First-principles data

Crystal; Symmetry; Case; Functional; Result; experiment
monoclinic As₂S₃ (diarsenic trisulfide); C2; -; hybrid DFT (HSE06); calculated least direct gap 2.34 eV; As2S3 (phase not stated): smallest direct gap 2.9 eV (single crystal, optical absorption and reflectivity)
tetragonal YCo₄B₄; P4₂/nmc; -; DFT (r2SCAN); "density 7.06 g/cm³; states at Fermi level 0.29 per eV per atom"; -
cubic Rh₈Cd₅Sn₃; Pm3̄m; -; DFT (r2SCAN); volume 16.3 Å³/atom; -
Ti₅Al₂C₃ MAX phase; -; -; DFT (r2SCAN); "shear modulus 132 GPa; Young's modulus 310 GPa"; -
β-tungsten silicide; -; -; DFT (r2SCAN); magnetic moment 0.00 μB/atom; -
tetragonal CsBa₂Br₅; I4/mcm; -; hybrid DFT (HSE06); calculated least direct gap 5.47 eV; -
orthorhombic V₂AlB₂; Cmmm; -; DFT (r2SCAN); "density 4.88 g/cm³; energy above competing phases 82 meV/atom; cohesive energy 5.72 eV/atom; states at Fermi level 0.30 per eV per atom"; -
rocksalt baria; Fm3̄m; gap: G0W0, wavelength: 589, thickness: 500; r²SCAN with independent particles and G0W0's gap; "spread of the onset of absorption between polarisations 0.00 eV; absorption coefficient at 589 nm 0.00 per μm; electronic permittivity by independent particles 3.55; Abbe number 33.4"; electronic permittivity 3.8 (rock-salt)
Bi4Si3O12; P-43m; no spin; DFT (r2SCAN); "density 3.61 g/cm³; cohesive energy 4.89 eV/atom"; Bi4Si3O12 (eulytite, I-43d): density 6.6 g/cm³ (298 K, specific gravity)
LiH5TeO6; P1; -; r²SCAN+rVV10; calculated band gap 3.75 eV; -
orthorhombic Cs₂CdI₄ (caesium tetraiodocadmate); C222₁; gap: HSE06, wavelength: 589, thickness: 500; an independent-particle absorption spectrum (r²SCAN+rVV10, shifted to HSE06's gap); Abbe number 20.9; -
monoclinic Cu₂SiH₂S₄; C2; -; HSEsol; formation energy -0.45 eV/atom; -
orthorhombic Lu₂Ni₃AlSi₄; Ibam; -; DFT (PBE); magnetic moment 0.00 μB/atom; -
Ba(OH)2·3H2O; Pm; -; r²SCAN+rVV10; magnetic moment 0.00 μB/atom; -
Ba3LaBi2; P4/mmm; -; DFT (PBE); "density 6.26 g/cm³; energy above competing phases 39 meV/atom; cohesive energy 3.27 eV/atom; states at Fermi level 0.91 per eV per atom"; -
Na2Fe11O17; R-3m; -; r²SCAN+U; volume 11.9 Å³/atom; -
hexagonal BaPbMn₂O₆; P6₃/mmc; -; DFT (PBE); "density 7.26 g/cm³; energy above competing phases 44 meV/atom; cohesive energy 4.98 eV/atom"; -
MgCoSe2; P-4m2; -; DFT (r2SCAN); "largest atomic moment 2.33 μB; magnetisation 0.00 T; lead of parallel spins over the best other order -124 meV per magnetic atom"; -
trigonal SiONH; P3₂; -; hybrid DFT (HSE06); volume 10.5 Å³/atom; -
trigonal Li₂MnTeO₆; P3̄1c; -; hybrid DFT (HSE06); calculated band gap 4.51 eV; -
tetragonal MnCrN₂; I4̄2d; -; DFT (r2SCAN); formation energy -0.61 eV/atom; -
NaHfReH6; P3m1; -; DFT (r2SCAN); magnetic moment 0.00 μB/atom; -
BiFeO4; I41md; -; r²SCAN+U; "largest altermagnetic splitting 0.49 eV; mean altermagnetic splitting 0.090 eV; lead of the best altermagnetic order over the best other 38.9 meV per magnetic atom"; -
tetragonal Na₂ZnGeSe₄; I4̄; -; r²SCAN+rVV10; calculated band gap 2.15 eV; -